InSbSe [Pm], sheet, 2 layers
functional: HSE06+D3
calculated electronic band gap: 1.5 eV

Ta2Mo2C3 [C2/m], (001) surface, 5.2 Å film
functional: r2SCAN+SOC
calculated electronic band gap: 0.0 eV

(100) CsAc₂F₇ surface [No. 65], 15.5-Å-thick slab
functional: PBEsol
calculated electronic band gap: 5.7 eV

LaYN₂ [No. 123]
functional: TPSSh
calculated electronic band gap: 0.2 eV

(110) KInSe surface [No. 63], 11.8-Å-thick slab
functional: r2SCAN+D3(BJ)
calculated electronic band gap: 0.3 eV

(110) Au₅Zn₂ surface [No. 15], 9.1-Å-thick slab
functional: HSE06
calculated electronic band gap: 0.0 eV

Na₄LiSbO₅ [No. 8]
functional: AM05
calculated electronic band gap: 2.0 eV

(010) Ru₂Co₃Ni₂ surface [No. 8], 5.3-Å-thick slab
functional: HSE06
calculated electronic band gap: 0.0 eV